Simulation summary

When a P(N)-As(N) pair in wurtzite gallium(III) nitride (most stable configuration of each charge state) is calculated with HSE06 hybrid DFT (remark: not checked against measurements), the formation enthalpy change ΔHf of the defect (q = +2, EF = E_VBM) at -1.5% hydrostatic volumetric strain is 556 meV, the formation enthalpy change ΔHf of the defect (q = +2, EF = E_VBM) at +1.5% hydrostatic volumetric strain is -543 meV, the change in defect formation energy at -2% biaxial strain in the (001) plane for charge state +2, with the Fermi level at the VBM is 939 meV, the change in defect formation energy at +2% biaxial strain in the (001) plane for charge state +2, with the Fermi level at the VBM is -670 meV, the change in defect formation energy at -1% strain under uniaxial stress along [100] for charge state +2, most favorable orientation, Fermi level at the VBM is 62 meV and the change in defect formation energy at +1% strain under uniaxial stress along [100] for charge state +2, most favorable orientation, Fermi level at the VBM is -173 meV.